Calculated properties

LDA gives a neutral V vacancy in HfVH4 [R-3m] (24-atom cell) a density of states within about 0.4 eV of the Fermi energy of 0.431 states/eV per atom, a net spin magnetization integrated over the cell of 0.002 μB and a maximum spin magnetic moment on a single atom of 0.001 μB.